Calculated properties

Calculations on Ti6Ga2O (space group Fm-3m) with DFT-PBEsol yield a formation enthalpy of -0.95 eV atom⁻¹.
With PET-OMat-S (machine-learned potential), we obtain for Hf2ZrPb3 (space group Cmmm) a formation enthalpy of 0.01 eV atom⁻¹.
Calculations on TiPt2 (space group I4/mmm) with DFT-PBEsol yield a formation enthalpy of -0.82 eV atom⁻¹.
With DFT-r2SCAN, we obtain for Rb4H3Cl (space group Pm-3m) a formation enthalpy of -0.72 eV atom⁻¹.
Calculations on Cs4KCuO2S (space group P4/mmm) with MS0 (remark: doubtful: it includes the strain energy of another functional's geometry) yield a formation enthalpy of -1.11 eV atom⁻¹.
Calculations on Sc2ZrMg (space group Pmm2) with DFT-r2SCAN yield a formation enthalpy of 0.05 eV atom⁻¹.
With r2SCAN+D4, we obtain for ZnIn2Te4 (space group R3m) a formation enthalpy of -0.40 eV atom⁻¹.
Calculations on CdHgMn2Te4 (space group P3m1) with DFT-r2SCAN (remark: not the ground state) yield a formation enthalpy of -0.47 eV atom⁻¹.
Calculations on Y4CuAg3Sn2 (space group Cm) with SevenNet-0 (machine-learned potential) yield a formation enthalpy of -0.50 eV atom⁻¹.
With mBEEF, we obtain for NaCuS (space group F-43m) a formation enthalpy of -0.55 eV atom⁻¹.
Calculations on CoPd3Si8 (space group Cmmm) with DFT-PBEsol yield a formation enthalpy of -0.37 eV atom⁻¹.
Calculations on WPt (space group P4/nmm) with DFT-PBEsol yield a formation enthalpy of -0.21 eV atom⁻¹.
With MS-PBEl, we obtain for In4As3Sb (space group Pmm2) a formation enthalpy of -0.20 eV atom⁻¹.
Calculations on Ba2Sr4Se3Te3 (space group C2/m) with r2SCAN+rVV10 yield a formation enthalpy of -2.20 eV atom⁻¹.
Calculations on SrPbCu2As2 (space group P-3m1) with r2SCAN+SOC yield a formation enthalpy of -0.47 eV atom⁻¹.
Calculations on Ag3AlB8 (space group P6/mmm) with DFT-r2SCAN yield a formation enthalpy of 0.34 eV atom⁻¹.